Simulation summary

C3H5BrCuN3S (space group P21/c, #14) was studied in r²SCAN+rVV10, where its stiffness matrix element C46 equals 0.2 GPa.